Tc2ZnSi3 (C2/c); HSE06; calculated band gap Eg: 0.79 eV
MoMn2Co3B3 (Pmma), double counting: fixed, bands: r2scan, kelvin: 600; r²SCAN+DMFT at 600 K with a fixed double counting; magnetic-ion character at the poorer band edge in DMFT, set to 0 if gapless or if a wide band determines the gap: 0.00 %
In2NiSb3 (P3, No. 143); r²SCAN+rVV10; D_calc: 6.37 g/cm³; signed distance to the hull of all other phases (positive above): 67 meV atom⁻¹; cohesive energy: 3.26 eV per atom; density of states at the Fermi energy: 0.16 per eV per atom
AlFe24Ti6Si17 (Immm, No. 71), (0 1 1) face, non-spin-polarized; r2SCAN; surface formation energy: 2.91 J/m2
Ga5Ge2 (Pnma, No. 62); r2SCAN; net magnetization: 0.00 μB per atom
ZrSbAs (Pnnm); r²SCAN+rVV10; average volume per atom: 21.7 Å^3/atom
WCu4Se5 (P-1, No. 2); r²SCAN+rVV10; ΔEf: -0.27 eV per atom
Bi4Sn2GaAg (P2_1/m, No. 11); r²SCAN+rVV10; D_calc: 8.73 g/cm³; signed distance to the hull of all other phases (positive above): 51 meV atom⁻¹; cohesive energy: 2.87 eV per atom; density of states at the Fermi energy: 0.24 per eV per atom
Al8Fe4Y (I4/mmm, No. 139); r2SCAN; net magnetization: 0.54 μB per atom
InLu3C (Pm-3m, No. 221); PBEsol; net magnetization: 0.00 μB per atom
Ga3CuO5 (C2/m, No. 12); r2SCAN; net magnetization: 0.00 μB per atom
Mo2Zr2Si (P-1, No. 2); r2SCAN; ΔEf: -0.46 eV per atom
silicon monoselenide (SiSe) (P-4m2, No. 115); r²SCAN+rVV10; calculated band gap Eg: 0.00 eV
AlGaInMnO6 (P1, No. 1); r2SCAN; G: 64 GPa; Young modulus: 170 GPa
Ga3MnAs4 (P-43m, No. 215), (2 1 1) face; r2SCAN; surface formation energy: 0.75 J/m2
Mo3V5Zr4 (P-6m2, No. 187); PBEsol; calculated band gap Eg: 0.00 eV
rubidium tetrachloromanganate(II) (Rb2MnCl4) (I4/mmm, No. 139); r²SCAN+U+rVV10; bulk modulus B0: 25 GPa
PmScSiO5 (P4/nmm); r2SCAN (remark: 4f levels left out); calculated band gap Eg: 2.81 eV
GaBiCO5 (P2_1/c, No. 14); the learned potential PET-MAD, at its own relaxed structure and not DFT's; mean atomic volume of the MLFF-optimized structure: 11.67 Å^3/atom; formation energy from a machine learning potential at its own optimized geometries: -1.626 eV per atom; ΔE_MLIP vs. competing phases (all phases MLIP-relaxed): 15 meV atom⁻¹
In7Si (R-3m, No. 166); PBEsol; ΔEf: 0.05 eV per atom
RhY2Si2 (C2/m, No. 12); r2SCAN; D_calc: 5.69 g/cm³; signed distance to the hull of all other phases (positive above): 3 meV atom⁻¹; cohesive energy: 5.63 eV per atom; density of states at the Fermi energy: 0.59 per eV per atom
Hf3Ni3As4 (I-43d); r²SCAN+rVV10, harmonic; minimum optical phonon frequency at q = 0 (r2SCAN, imaginary given as negative): 81 1/cm; r2SCAN maximum zone-center phonon frequency without the nonanalytic correction: 308 1/cm; ω_min at cell-doubling q-points (r2SCAN, negative if imaginary): 62 1/cm; frequency of the most unstable phonon mode from r2SCAN (negative, or 0 if all modes are stable): 0 1/cm; max. phonon freq. (r2SCAN): 308 1/cm; average phonon frequency (r2SCAN): 176 1/cm
AlMo2(BO3)3 (P-3c1); HSE06; largest local moment: 1.76 Bohr magnetons; magnetisation μ0M: 0.00 T; FM stabilisation energy against the most favourable competing order: -19 meV per magnetic atom
IrTi3Sc2O12 (P321, No. 150); r²SCAN+U (remark: the magnetic order is undecided); net magnetization: 0.06 μB per atom